Calculated properties

Q: What does r2SCAN give for a (1 1 2) slab of HfVIr intermetallic [#74]?
A: The γ_surf is 2.80 J/m^2.

Q: What does r2SCAN give for rutile-type iron dioxide?
A: The net magnetization is 0.00 μ_B/atom.